Task: estimate the r2SCAN meta-GGA result for hydrogen interstitial in a-InGaZnO4 (H attached to both Zn (1.71 Å) and In (2.21 Å), 2.57 Å from the closest O, charge state q = 0) (remark: a learned potential made the glass).
Answer: net charge on H by Bader partitioning -0.21 e

Q: What does r2SCAN+rVV10 on rescaled rev-vdW-DF2 geometries give for S_Mo in Mo3Si(110) (Si-terminated, site depth 4.1 Å) (remark: the same calculation in rev-vdW-DF2 missed its lab check on pure metals)?
A: The substitution energy of S for Mo (S referenced to gas-phase H2S minus H2, Mo to solid Mo) is 1.95 eV.

Task: estimate the r2SCAN on HSE06 geometries result for a tantalum interstitial (Ta_i) in beta-silicon nitride (charge +2, spin 3/2, about S6 symmetry, nucleus: Si with 4 N at 1.73 to 1.74 Å, 5.76 Å from the atom with the most spin, mean of 6 alike).
Answer: Voronoi spin population of the atom 0.001 electrons

Task: estimate the rev-vdW-DF2 result for the reaction TiCpCl* → TiCl* + (Cp)* on Si-terminated C54-TiSi2(111) (remark: this method puts whole depositions too far uphill; the surface itself rearranges).
Answer: reaction energy with each species adsorbed separately 0.70 eV

Task: estimate the ωB97M-V//ωB97X-D3(BJ) result for gaseous CoCl2(OH)⁻ (anion of: dichloro(hydroxo)cobalt).
Answer: ground-state 2S + 1 value 4

Q: What does r2SCAN+rVV10//rev-vdW-DF2 give for CH3C(CH)NH2_ads → CH3C(CH)NH_ads + H_ads on silicon-terminated CoSi2(111) (remark: the same calculation in rev-vdW-DF2 missed its lab check)?
A: The ETS − EIS, with the adsorbed reactant as initial state is 0.81 eV.

Task: estimate the transition-state theory on rev-vdW-DF2//r2SCAN+rVV10 result for HfI4 adsorbed on a full inhibitor layer of butanethiol (bound by BuSH + OH* → C4H9S* + H2O; 3.3 per nm²), less one molecule per cell, on a-HfO2 with a surface OH coverage of 6.7 per nm² (1.19 nm² periodic slab model) (remark: not checked against measurements; one patch of a glass that a learned potential made; with estimated vibrations).
Answer: molecular desorption activation energy from the local Arrhenius slope at 250 °C 1.33 eV, log10 of the molecular desorption rate constant in s⁻¹ at 150 °C 3.0, log10 of the molecular desorption rate constant in s⁻¹ at 250 °C 6.1 and log10 of the molecular desorption rate constant in s⁻¹ at 350 °C 8.1

Q: What does transition-state theory on optB88-vdW//r2SCAN+rVV10 give for the reaction Ru(EtCp)2 → C14H17Ru* + H* (by C-H scission; Ru(EtCp)2 = bis(ethylcyclopentadienyl)ruthenium) at a full inhibitor layer of trimethoxy(propyl)silane (bound by Si(nPr)(OMe)3 → SiC5H13O2* + CH2O* + ½ H2; 2.0 per nm²), less one molecule per cell, on clean Mo(110) surface (1.54 nm² periodic slab, gas held at 10 Pa) (remark: not checked against measurements; with estimated vibrations)?
A: The Arrhenius activation energy Ea with the adsorbed state as initial state, T = 250 °C is 0.09 eV, the decadic logarithm of the rate coefficient in s⁻¹ for reaction out of the adsorbed state at 250 °C is 12.2, the log10(k_−1/s⁻¹) for the reverse step at 250 °C is 2.2 and the log10 of the reactive uptake coefficient at 250 °C is 0.0.

Task: estimate the r2SCAN meta-GGA result for an In atom (bonded to 6 O at 2.11 to 2.49 Å) in a-InGaZnO (In:Ga:Zn = 2:2:1) (sample 2, generated by quenching, no defect introduced) (remark: such values missed their lab check, which had only other elements; a learned potential made the glass).
Answer: ¹¹⁵In quadrupole coupling C_Q (eQV_zz/h) -106 MHz and ηQ 0.39

Q: What does HSE06 hybrid DFT give for Ir2ZnB2 (space group I4/mmm) (r2SCAN structure)?
A: The ρ₀λ product along a (constant mean free path approximation) is 31.5 ×10⁻¹⁶ Ω m², the resistivity–mean free path product for transport along c, constant-λ approximation is 228 ×10⁻¹⁶ Ω m² and the resistivity times electron mean free path (same λ for all states, from the directional mean of the conductivity) is 44.2 ×10⁻¹⁶ Ω m².

Task: estimate the RPBE ΔSCF on r2SCAN+rVV10 geometries result for a C atom (in C6H6N; bonded to N and 2 C) of the adsorbed product of the step aniline → NHPh* + H* (aniline dissociates at a bond to H) on bare Ru(0001) (coverage 0.99 per nm²) (remark: not checked against measurements; the product may have lower forms).
Answer: core-level C 1s binding-energy shift (relative to C bonded to N and 2 C in gaseous aniline, after adding the adsorbate-free surface's work function) -0.91 eV

Q: What does ωB97M-V/SMD//B3LYP-D4 give for Si–N bond cleavage by aqueous H2PO4⁻ in the silicon nitride cluster model SiF3-N(SiH3)2 (3 additional explicit water molecules, 1 M etchant, associative mechanism) (remark: this method missed its lab check; the vibrations don't confirm a saddle)?
A: The electronic energy of the fifth transition state relative to the separated reactants (H transfer) is -85.3 kJ/mol.

Task: estimate the r2SCAN+rVV10 result for a vacuum-separated ZrO2 (100) slab containing 8 cation planes and constructed from the tetragonal structure (space group P42/nmc) ((a, b, c) = (3.6, 3.6, 5.2) Å for indexing, bare slab in a (2 × 1) simulation cell) (remark: not checked against measurements; the film left that phase as it relaxed, and what it became depends on the search).
Answer: mean bond distance from surface O to its 3 nearest-neighbor cations 2.15 angstrom and average Bader charge of 3-fold coordinated surface O -1.31 e

Task: estimate the DD-r2SCAN result for a germanium atom occupying a silicon lattice site (GeSi) in low quartz (silica) (spin-polarized, total moment 0 μB at charge state 0 and 1 μB at charge state -1) (remark: the same atoms are lower as another defect; such values missed their lab check).
Answer: lattice relaxation energy in charge state 0, starting from the relaxed structure of charge state -1 3.07 eV

Task: estimate the DD-PBE0 on HSE06 geometries result for the hydrogen–hydrogen complex (H_i–H_i) in rutile titanium dioxide (space group P42/mnm) (charge +1, spin 1/2, about C1 symmetry, nucleus: O with 3 Ti at 1.89 to 2.04 Å, 2.04 Å from the atom with the most spin) (remark: this charge is never the stable one).
Answer: Fermi contact hyperfine coupling a_iso of ¹⁷O 4.98 MHz, ¹⁷O dipolar hyperfine coupling T (A∥ = a_iso + 2T) -2.15 MHz, nuclear quadrupole coupling constant of ¹⁷O 1.25 MHz and Voronoi spin population of the atom 0.012 electrons

Q: What does ωB97X-D3(BJ) give for gaseous MoCpF2⁻ (triplet, anion of: (cyclopentadienyl)difluoromolybdenum)?
A: The min. Mo-C distance (centre to ligand) is 2.220 angstrom, the largest Mo–C separation between centre and ligand is 2.315 angstrom, the min. Mo-F distance (centre to ligand) is 1.977 angstrom, the largest Mo–F separation between centre and ligand is 2.000 angstrom, the min ∠(Cp–Mo–F) is 135 degrees and the widest Cp-Mo-F bond angle is 137 degrees.

Task: estimate the ωB97M-V/C-PCM//B3LYP-D4 result for H2SO4-mediated Si–N bond cleavage in the SiF3-N(SiH3)2 cluster model of SiN_x in water (1 M pre-complexed etchant, +3 explicit H2O, associative route) (remark: this method missed its lab check; the change with temperature is unreliable; ωB97M-V's Si-N barriers are far below those from measured etch rates).
Answer: base-10 logarithm of the per-bond Eyring rate in s⁻¹ at 80 °C and a pre-associated etchant concentration of 1 mol L⁻¹ 3.6 and base-10 logarithm of the per-bond Eyring rate in s⁻¹ at 160 °C and a pre-associated etchant concentration of 1 mol L⁻¹ 3.2

Q: What does RPBE + a Boltzmann size-effect model give for InMgLi2 (space group Fm-3m) (grain-boundary-free, perfectly rough surfaces (p = 0), orientationally averaged) (remark: not checked against measurements; its bulk resistivity comes from a calculation that missed its lab check)?
A: The thin-film resistivity at 295 K and 5 nm thickness is 21.2 μΩ cm, the thin-film resistivity at 295 K and 10 nm thickness is 15.8 μΩ cm, the thin-film resistivity at 295 K and 20 nm thickness is 12.9 μΩ cm and the thin-film resistivity at 295 K and 50 nm thickness is 11.1 μΩ cm.

Task: estimate the CCSD(T)//ωB97X-D3(BJ) result for the homogeneous gas-phase silylation step Al(CH3)3 + SiH4 → Al(SiH3)(CH3)2 + CH4 (remark: not checked against measurements).
Answer: enthalpy barrier at 298 K with respect to the free reactants on the singlet potential energy surface 136.4 kJ mol⁻¹

Task: estimate the optB88-vdW//rev-vdW-DF2 result for breakdown of CNH already adsorbed on Si-terminated NiSi2(111) into NH* and adsorbed C (remark: the same calculation in rev-vdW-DF2 missed its lab check; the surface itself rearranges).
Answer: ETS − EIS, with the adsorbed reactant as initial state 1.59 eV

Task: estimate the PBE0-D3(BJ)//ωB97X-D3(BJ) result for the gas-phase dissociative electron attachment e⁻ + GaCl3(NMe3) → GaCl2(NMe3)⁻ + Cl (remark: not checked against measurements).
Answer: thermochemical threshold Eth(0 K) 2.32 eV

Task: estimate the RPBE result for Al-doped Cu Σ5 (210)[001] symmetric tilt grain boundary (fcc) (solute concentration at the boundary of 1 atom/0.86 nm²) (remark: only its sign in r2SCAN was checked against measurements).
Answer: ΔW_sep per solute atom (Rice-Wang), as-cleaved solute site, negative for embrittlement 0.27 eV

Task: estimate the a mean-field microkinetic model on RPBE//rev-vdW-DF2 (worse than guessing on published processes) result for thermal ALD of rhodium on Rh(111) with [RhCl(CO)2]2 as the precursor and CH3CH2OH as the co-reactant (doses: 10 Pa for 2 s then 100 Pa for 10 s, with 5 s purges) (remark: this model missed its lab check; the model has no sink for the precursor's carbon, so any that stays limits growth; unlimited, CVD-like growth from an endless supply of gas).
Answer: net growth per cycle (GPC) of Rh at 200 °C 10 atoms/nm², net growth per cycle (GPC) of Rh at 300 °C 880 atoms/nm² and net growth per cycle (GPC) of Rh at 400 °C 2700 atoms/nm²

Q: What does HSE06 hybrid DFT give for the titanium–vacancy complex (TiIn–VIn) in bixbyite indium oxide (charge state -1, total spin 1/2, In sites with CN = 6 (avg. In–O 2.18 Å) and CN = 6 (avg. 2.19 Å), point group ≈ C1) (remark: this charge is never the stable one)?
A: The total indium spin population is -0.02 electrons, the total oxygen spin population is 1.02 electrons and the total titanium spin population is 0.00 electrons.

Task: estimate the ωB97M-V//ωB97X-D3(BJ) result for the gas-phase dissociation BuPO3H2⁺ (rearranged) → nBu + PO(OH)2⁺ (parent molecule: butylphosphonic acid) (remark: not checked against measurements).
Answer: energy change on dissociation at 0 K 3.42 eV

Q: What does r2SCAN on HSE06 geometries give for a substitutional tantalum impurity (TaSi) in diamond cubic silicon (space group Fd-3m) (charge -1, spin 1, about Td symmetry, nucleus: Si with 4 Si at 2.35 to 2.36 Å, 7.72 Å from the atom with the most spin, mean of 12 alike)?
A: The Voronoi spin population of the atom is 0.002 electrons.

Task: estimate the r2SCAN with half a core hole result for an O atom (of a hydroxyl; neighbours In at 2.17 Å (which has 5 O), In at 2.34 Å (6 O), In at 2.59 Å (7 O); H at 0.980 Å; 0.98 Å from the defect) at interstitial H (charge +1; as a hydroxyl; nearest metals In at 2.7 Å, In at 2.7 Å, In at 2.9 Å, Ga at 2.9 Å and In at 3.0 Å) in amorphous oxide of In and Ga in the atomic ratio 1:1 (1 eV broadening, energies calibrated against the measured ZnO peak) (remark: not checked against measurements; a learned potential made the glass).
Answer: oxygen K-edge photoabsorption cross section at peak 1 of 2 0.92 Mb and O K-edge absorption cross section at the 2nd of 2 peaks 1.70 Mb

Task: estimate the r2SCAN ΔSCF result for the phosphorus–oxygen complex (P_Ge–O_i) in zinc blende SiGe (space group F-43m) (an ordered alloy, charge +1, atom: O with 1 Si at 1.60 Å and 1 Ge at 1.81 Å, part of the defect) (remark: such values missed their lab check; one k-point can split like atoms by about 0.3 eV).
Answer: O 1s core-level binding energy shift relative to interstitial O in charge state 0 0.46 eV, initial-state component of the O 1s XPS chemical shift, referenced to the oxygen interstitial in the 0 charge state 0.47 eV and final-state relaxation contribution to the O 1s BE shift (reference: O interstitial at charge 0) -0.01 eV

Task: estimate the HSE06 + Boltzmann transport with a constant relaxation time result for Ti2Cu (space group I4/mmm) (r2SCAN structure) (remark: the same calculation in r2SCAN missed its lab check on Hall coefficients for a constant mean free path).
Answer: weak-field ordinary Hall coefficient at 295 K with the magnetic field along the a axis 7.02 ×10⁻¹⁰ m³/C, RH (ordinary, B → 0, B ∥ c, T = 295 K, negative if electron-like) 0.743 ×10⁻¹⁰ m³/C and ordinary Hall effect (OHE) coefficient averaged over orientations at 295 K (weak field, negative for electrons) 4.93 ×10⁻¹⁰ m³/C

Q: What does HSE06 hybrid DFT give for an arsenic atom occupying an oxygen lattice site (AsO) in α-alumina (charge 0, spin 1/2, about C2 symmetry, nucleus: O with 4 Al at 1.85 to 1.95 Å, 2.96 Å from the atom with the most spin, mean of 2 alike)?
A: The ¹⁷O HFC principal value Aii (lowest in magnitude) is -6.34 MHz, the oxygen-17 hyperfine interaction tensor eigenvalue with the middle absolute value is -6.36 MHz, the largest-magnitude principal value of the ¹⁷O hyperfine tensor is -13.3 MHz and the core-polarisation term of the isotropic ¹⁷O HFCC is 1.60 MHz.

Task: estimate the DFT (PBEsol) result for (Mg, Ti)-codoped w-GaN with Mg on 4.17% and Ti on 4.17% of cation sites (unstressed, one Ga44Mg2Ti2N48 SQS, uniform polarity inversion across the flat-layer hexagonal state) (remark: not checked against measurements).
Answer: energy barrier to polarisation reversal, ΔEb 402.9 meV per formula unit, reaction energy of polarization switching, E_final − E_initial, without dopant rearrangement 0.8 meV per formula unit and half of the polarisation reversal 2P_s along the c-axis 132.4 μC/cm²

Q: What does ωB97M-V//ωB97X-D3(BJ) give for the gas-phase reaction Mo(CO)5 + SiH3OH → MoH(OSiH3)(CO)5 (second reactant: a molecular model of a lone silanol, in its smallest model; surface modeled: silica) (remark: not checked against measurements)?
A: The enthalpy change of the reaction at 298 K is -13.6 kJ mol⁻¹, the reaction Gibbs energy ΔrG at 100 °C and 1 bar is 43.5 kJ mol⁻¹, the reaction Gibbs energy ΔrG at 200 °C and 1 bar is 59.6 kJ mol⁻¹, the reaction Gibbs energy ΔrG at 300 °C and 1 bar is 75.7 kJ mol⁻¹ and the reaction Gibbs energy ΔrG at 400 °C and 1 bar is 91.6 kJ mol⁻¹.